Calculated properties

r2SCAN+U+rVV10 run on copper dioxide (CuO2) (space group P2_1/c) finished: bulk modulus = 128 GPa